Calculated properties

[r2SCAN+rVV10 with HSE06 band edges] Fm-3m NaCl(100) on I-42m Cu2CdSnS4(001): Ev(NaCl) - Ev(Cu₂CdSnS₄) = -2.62 eV, Ec(NaCl) - Ec(Cu₂CdSnS₄) = 2.99 eV
[r2SCAN+rVV10] cubic LuRh₂ (110) deposited on cubic Cs₂TeCl₆ (110): shortest interatomic distance across the interface = 2.53 Å, interface dipole Δ = -0.03 eV
[r2SCAN+rVV10] A-type Nd₂O₃ (011̄1) deposited on ferroelectric orthorhombic ZrO₂ (100): work of separation = 1.70 J/m2, shortest interatomic distance across the interface = 2.04 Å, interface dipole Δ = -1.18 eV
[r2SCAN+rVV10] Ta (110) bonded to PtCoO₂ (112̄0) (remark: this method failed its lab check): work of separation = 4.50 J/m2, adhesion work (no more than twice the surface energy of the metal) = 4.50 J/m2, Young's contact angle = 55 degrees
[HSE06 with spin–orbit coupling] In0.1875Al0.8125P/GaP on GaP(001): Ec(GaP) - Ec(In₀.₁₈₇₅Al₀.₈₁₂₅P) = 0.529 eV, Ev(In₀.₁₈₇₅Al₀.₈₁₂₅P) - Ev(GaP) = -0.383 eV, calculated bandgap of In₀.₁₈₇₅Al₀.₈₁₂₅P = 2.072 eV, calculated bandgap of GaP = 2.218 eV
[r2SCAN+rVV10] rhombohedral HgIn (011̄2) deposited on hexagonal MoSe₂ (0001): shortest interatomic distance across the interface = 3.27 Å, interface dipole Δ = -0.26 eV
[r2SCAN with HSE06 band edges] Hf₃Rh₅/Ge (110) interface (remark: this method failed its lab check): n-type Schottky barrier = 0.47 eV, p-type Schottky barrier = 0.18 eV
[r2SCAN+rVV10 with HSE06 band edges] Pm-3m PbTiO3(100) on R-3m SmSI(0001) (remark: 4f levels left out): Ev(PbTiO₃) - Ev(SmSI) = 1.20 eV, Ec(PbTiO₃) - Ec(SmSI) = 0.73 eV
[r2SCAN+rVV10] tetragonal VNi₃ (112) deposited on SiO₂ (101) [I4̄2d]: shortest interatomic distance across the interface = 1.87 Å, interface dipole Δ = 0.03 eV
[r2SCAN with HSE06 band edges] CdNb/HfO₂ gate stack (remark: a learned potential made the glass; doubtful): p-type Schottky barrier = 4.127 eV
[r2SCAN+rVV10 with HSE06 band edges] F-43m ZnS(100) on P-31m PbSb2O6(10-12): Ev(ZnS) - Ev(PbSb₂O₆) = 0.77 eV, Ec(ZnS) - Ec(PbSb₂O₆) = 0.96 eV
[r2SCAN+rVV10] rhombohedral Ga₂O₃ (0001) deposited on fcc Cu (111) (remark: this method missed its lab check): optical dielectric constant of the film along the surface normal = 3.95
[HSE06 with spin–orbit coupling] InP–In₀.₁₈₇₅Al₀.₈₁₂₅As heterointerface, (001) orientation, at the in-plane lattice constant of InP: Ec(In₀.₁₈₇₅Al₀.₈₁₂₅As) - Ec(InP) = 0.479 eV, Ev(InP) - Ev(In₀.₁₈₇₅Al₀.₈₁₂₅As) = -0.110 eV, calculated bandgap of InP = 1.384 eV, calculated bandgap of In₀.₁₈₇₅Al₀.₈₁₂₅As = 1.753 eV
[a dielectric-dependent hybrid with spin–orbit coupling] YGa₀.₇₅In₀.₂₅O₃–Sr₀.₅Pb₀.₅TiO₃ heterointerface, (001) orientation, at the in-plane lattice constant of Sr₀.₅Pb₀.₅TiO₃: Ev(YGa₀.₇₅In₀.₂₅O₃) - Ev(Sr₀.₅Pb₀.₅TiO₃) = -1.233 eV, calculated bandgap of YGa₀.₇₅In₀.₂₅O₃ = 5.713 eV, calculated bandgap of Sr₀.₅Pb₀.₅TiO₃ = 2.560 eV
[HSE06] P substituting for Si at the HfSi₂(010)/Si(001) interface, at a coverage of 1.69 × 10¹⁴ atoms cm⁻² (remark: the contact is strongly strained; an idealized interface; the same calculation in r2SCAN failed its lab check): energy on the substitutional site in the interior of Si relative to the main interface site = 0.86 eV, relative energy (Si site in the 3rd Si atomic layer vs. main interface site) = 0.55 eV, energy at the Si site in the second atomic layer of HfSi₂ relative to the main interface site = 0.15 eV, energy relative to the main interface site (Si site, third atomic layer of HfSi₂) = 0.00 eV, relative energy (Si site in bulk-like HfSi₂ vs. main interface site) = 0.20 eV
[r2SCAN+rVV10 with HSE06 band edges] cubic AlP (110)/orthorhombic Ca₃SiO (100) heterostructure: Ev(AlP) - Ev(Ca₃SiO) = -1.79 eV, Ec(AlP) - Ec(Ca₃SiO) = -0.08 eV
[r2SCAN] Pt₃In/Si (110) interface: specific interface energy γi = -1.27 J/m2
[a dielectric-dependent hybrid with spin–orbit coupling] K₀.₅Na₀.₅NbO₃–La₀.₅Bi₀.₅Al₀.₇₅In₀.₂₅O₃ heterointerface, (001) orientation, at the in-plane lattice constant of SrTiO₃ (remark: this method failed a lab check: barrier for electrons): Ec(La₀.₅Bi₀.₅Al₀.₇₅In₀.₂₅O₃) - Ec(K₀.₅Na₀.₅NbO₃) = 1.554 eV
[r2SCAN+rVV10 with HSE06 band edges] cubic Ag₂O (110)/orthorhombic PbZrO₃ (100) heterostructure: Ev(Ag₂O) - Ev(PbZrO₃) = 0.18 eV, Ec(Ag₂O) - Ec(PbZrO₃) = -2.33 eV
[r2SCAN+rVV10 with HSE06 band edges] rhombohedral Ba₃As₂O₈ (011̄2)/tetragonal BaSrTi₂O₆ (100) [perovskite (110)] heterostructure: Ev(Ba₃As₂O₈) - Ev(BaSrTi₂O₆) = 0.10 eV, Ec(Ba₃As₂O₈) - Ec(BaSrTi₂O₆) = 3.07 eV
[dielectric-dependent PBE0] SrO gate dielectric on GaAs (remark: a learned potential made the glass; this method failed its lab check): calculated insulator bandgap Eg = 4.125 eV
[r2SCAN with hybrid band edges] Si₀.₇Zn₀.₃O₁.₇ gate dielectric on 4H-SiC (remark: a learned potential made the glass): Ev(4H-SiC) - Ev(Si₀.₇Zn₀.₃O₁.₇) = 3.063 eV
[r2SCAN+rVV10] tetragonal Hf₃Ge (100) deposited on tetragonal CaMoO₄ (001) (remark: this method failed a lab check: work of separation): work of separation = 2.73 J/m2
[r2SCAN+rVV10] hexagonal Mo₂GaC (0001) deposited on orthorhombic MoO₃ (100): shortest interatomic distance across the interface = 1.91 Å, interface dipole Δ = -1.82 eV